Simulation summary

When tetragonal antiperovskite Cr3NAs is calculated with DFT-HSE06, the magnetic moment is 0.70 μB/atom.
When the (100) surface of ZrNi2Si2 (space group I4/mmm) (7.5 Å film) is calculated with DFT-PBEsol, the work function Φ is 4.64 eV.
We ran PBEsol+DMFT on RhCo2Ir6 (space group Immm) and found that its calculated E_gap is 0.00 eV.
We ran r2SCAN+SOC on germanium incorporated on the phosphorus sublattice (Ge_P) (site 2 of 2) in Ga3Al2P3Sb2 (space group Cm) (on 1 of 9 sublattice sites) (remark: doubtful: it includes the strain energy of another functional's geometry) and found that its substitutional energy is 1.52 eV.